Simulation summary

Formula & System & Functional & Remark & Mean Sm ECoN & Average bond length around samarium [Å] & Mean Bader charge q$_{B}$ of samarium [e] & Sm–Sm NN distance [Å] & Shortest Sm–V_O distance [Å] & Change in bond vectors far from the dopant atoms (mean) [Å] \\
\hline
a free-standing (100) film of 6 cation layers cut from polar orthorhombic (Pca21) Hf0.5Zr0.5O2 & polar axis c, Hf and Zr in alternate planes, 1×2 cell, bare, doped with 2 Sm for Hf and 1 O vacancy per 51 Å² cell, dopants in the outermost cation layer at the face with the lower vacuum level before doping & r²SCAN+rVV10 & not checked against measurements; the doped film is only metastable & 4.9 & 2.298 & 2.13 & 4.45 & 2.45 & 0.02 \\